First-principles data

crystal, symmetry, case, method, remark, result
silicon, -, "(In(Si) + O(i)) complex, charge 0, spin 1/2, about Cs symmetry, nucleus: Si with 1 O at 1.64 Å and 3 Si at 2.33 to 2.35 Å, 3.18 Å from the atom with the most spin", HSE, -, net spin on the atom (in its Voronoi cell) 0.009 electrons; net s spin on the atom (in its PAW sphere) 0.002 electrons; net p spin on the atom (in its PAW sphere) 0.005 electrons; net d spin on the atom (in its PAW sphere) 0.001 electrons
beta-silicon nitride, "P6_3/m, no. 176", "point defect P(N), charge -1, spin 1/2, on the N site with 3 Si at a mean 1.74 Å, about C1 symmetry, nucleus: Si with 4 N at 1.73 to 1.75 Å, 3.16 Å from the atom with the most spin", PBEsol on HSE06 geometries, this charge is never the stable one, net spin on the atom (in its Voronoi cell) 0.025 electrons
HfZrO4, Pc, "La on Hf's site, polar orthorhombic phase, Hf and Zr in alternate (001) planes, charge 0, spin 1/2, about C1 symmetry, nucleus: Hf with 7 O at 2.02 to 2.23 Å, 2.2 Å from the atom with the most spin", PBEsol on HSE06 geometries, "a lower, rearranged state exists; the defect's images may have set the spin's place", net spin on the atom (in its Voronoi cell) -0.011 electrons
α-quartz silica, -, "point defect Ag(Si), charge -2, spin 1/2, about C2 symmetry, nucleus: Si with 4 O at 1.55 to 1.66 Å, 3.34 Å from the atom with the most spin, mean of 2 alike", PBEsol on HSE06 geometries, -, net spin on the atom (in its Voronoi cell) 0.005 electrons
aluminum nitride, -, "point defect Si(N), charge +2, spin 3/2, about C3v symmetry, nucleus: Al with 4 N at 1.85 to 1.94 Å and 1 Al at 2.61 Å, 4.6 Å from the atom with the most spin, mean of 3 alike", PBEsol on HSE06 geometries, -, net spin on the atom (in its Voronoi cell) 0.011 electrons
m-zirconia, -, "point defect H(i), charge 0, spin 1/2, about C1 symmetry, nucleus: Zr with 7 O at 2.05 to 2.30 Å, 5.71 Å from the atom with the most spin", PBEsol on HSE06 geometries, this charge is never the stable one, net spin on the atom (in its Voronoi cell) 0.012 electrons
4H-silicon carbide, -, "point defect Co(Si), 4H polytype, charge -1, spin 2, on the hexagonal site of Si, about Cs symmetry, nucleus: C with 3 Si at 1.84 to 1.86 Å and 1 Co at 1.98 Å, 1.98 Å from the atom with the most spin, mean of 3 alike", r2SCAN on HSE06 geometries, the ground state is unsure, net spin on the atom (in its Voronoi cell) 0.201 electrons
gallium phosphide, -, "point defect v(Ga), charge 0, spin 3/2, about Td symmetry, nucleus: P with 3 Ga at 2.36 Å, with the most spin, mean of 4 alike", PBEsol on HSE06 geometries, -, net spin on the atom (in its Voronoi cell) 0.430 electrons
sinoite (disilicon dinitride oxide), -, "point defect P(Si), charge -2, spin 1/2, about C1 symmetry, nucleus: Si with 1 O at 1.63 Å and 3 N at 1.72 to 1.76 Å, 3.13 Å from the atom with the most spin", HSE, this charge is never the stable one, net spin on the atom (in its Voronoi cell) 0.006 electrons; net s spin on the atom (in its PAW sphere) 0.001 electrons; net p spin on the atom (in its PAW sphere) 0.002 electrons; net d spin on the atom (in its PAW sphere) 0.002 electrons
cubic yttrium oxide, -, "point defect N(O), charge +3, spin 1, about C1 symmetry, nucleus: Y with 6 O at 2.13 to 2.63 Å, 3.39 Å from the atom with the most spin", HSE, this charge is never the stable one, net spin on the atom (in its Voronoi cell) 0.005 electrons; net s spin on the atom (in its PAW sphere) 0.001 electrons; net p spin on the atom (in its PAW sphere) 0.004 electrons; net d spin on the atom (in its PAW sphere) 0.002 electrons; net f spin on the atom (in its PAW sphere) 0.001 electrons
rutile titanium dioxide, -, "point defect F(O), charge 0, spin 1/2, about Cs symmetry, nucleus: Ti with 5 O at 1.98 to 2.04 Å and 1 F at 2.08 Å, with the most spin", HSE, -, net spin on the atom (in its Voronoi cell) 0.770 electrons; net s spin on the atom (in its PAW sphere) 0.006 electrons; net p spin on the atom (in its PAW sphere) 0.006 electrons; net d spin on the atom (in its PAW sphere) 0.752 electrons
monoclinic hafnium oxide, "P2_1/c, no. 14", "(O(i) + O(i)) complex, charge -1, spin 1/2, about C1 symmetry, nucleus: Hf with 8 O at 2.06 to 2.31 Å, 2.09 Å from the atom with the most spin", HSE, this charge is never the stable one, net spin on the atom (in its Voronoi cell) -0.015 electrons; net s spin on the atom (in its PAW sphere) -0.001 electrons; net p spin on the atom (in its PAW sphere) -0.001 electrons; net d spin on the atom (in its PAW sphere) -0.015 electrons
hafnon (hafnium silicate), -, "(v(O) + H(i)) complex, charge 0, spin 1/2, about Cs symmetry, nucleus: Hf with 7 O at 2.10 to 2.31 Å and 1 H at 2.33 Å, 3.66 Å from the atom with the most spin", HSE, this charge is never the stable one, net spin on the atom (in its Voronoi cell) 0.189 electrons; net s spin on the atom (in its PAW sphere) 0.004 electrons; net p spin on the atom (in its PAW sphere) 0.006 electrons; net d spin on the atom (in its PAW sphere) 0.172 electrons
zinc blende SiGe, -, "point defect Fe(i), an ordered alloy, charge +1, spin 3/2, about C3v symmetry, nucleus: Fe with 4 Si at 2.45 to 2.50 Å and 6 Ge at 2.77 to 2.85 Å, part of the defect and with the most spin", PBEsol on HSE06 geometries, -, net spin on the atom (in its Voronoi cell) 2.160 electrons
alpha-Al2O3, R-3c, "Fe on Al's site, charge -1, spin 2, about C1 symmetry, nucleus: Fe with 6 O at 1.95 to 2.16 Å, part of the defect and with the most spin", PBEsol on HSE06 geometries, -, net spin on the atom (in its Voronoi cell) 3.524 electrons
gallium nitride, -, "point defect W(i), charge +3, spin 1/2, about Cs symmetry, nucleus: W with 5 N at 1.97 to 2.49 Å and 1 Ga at 2.40 Å, part of the defect and with the most spin", DD-PBE0 on HSE06 geometries, -, net spin on the atom (in its Voronoi cell) 0.826 electrons